First-principles data

amorphous Al2O3 with 7.2 F per nm², F atom (bonded to W; one of 3 alike) of intact adsorbed WF6, coverage 0.90 per nm² by PBEsol ΔSCF on r2SCAN+rVV10 geometries (remark: its lab check passed, but had no case like this; one small patch, and a learned potential made the glass; the surface is metastable, as it has a lower form; a bond of the surface opens; less sure, as electrons probably drifted into a level that the hole pulls down) => BE(F 1s) relative to E_vac of the surface prior to adsorption (single-line experimental calibration) 692.33 eV